At the r2SCAN meta-GGA level, B2 Mg1 Ni2 (C2/c) shows a total magnetic moment per atom of 0.00 μ_B/atom.

According to r2SCAN meta-GGA, Fe3 Rh1 (R-3m) has a total magnetic moment per atom of 2.40 μ_B/atom. In experiments on Fe0.75Rh0.25 (alloy), the saturation moment per atom is 2.39 μB (0 K).

At the DFT (PBE) level, Ir11 Ta7 Ti2 (P4/mmm) shows a total magnetic moment per atom of 0.00 μ_B/atom.

According to r2SCAN meta-GGA, Al1 Co14 Fe8 Zr6 (Fm-3m) has a total magnetic moment per atom of 1.37 μ_B/atom.

According to r2SCAN+rVV10, F6 Ga1 Tl3 (R-3) has a total magnetic moment per atom of 0.00 μ_B/atom.

According to DFT (PBEsol), BaPt3Zn3Si2 (Cmcm) has a total magnetic moment per atom of 0.00 μ_B/atom.

According to r2SCAN meta-GGA, Nb5 Si3 (I4/mcm) has a total magnetic moment per atom of 0.00 μ_B/atom.

At the r2SCAN meta-GGA level, full-Heusler Fe2TiSi shows a total magnetic moment per atom of 0.00 μ_B/atom.

According to r2SCAN meta-GGA, Na4Mo5O16 (I4/mmm) (remark: the magnetic order is undecided) has a total magnetic moment per atom of 0.03 μ_B/atom.

At the r2SCAN meta-GGA level, Al4 Ba1 Eu1 O8 (P-31m) (remark: the magnetic order is undecided) shows a total magnetic moment per atom of 0.50 μ_B/atom.

According to r2SCAN meta-GGA, Ir6 Mn6 Tc1 (Pmmm) has a total magnetic moment per atom of 0.00 μ_B/atom.

At the DFT (PBE) level, F3 Fe2 O4 P1 (C2) shows a total magnetic moment per atom of 0.00 μ_B/atom.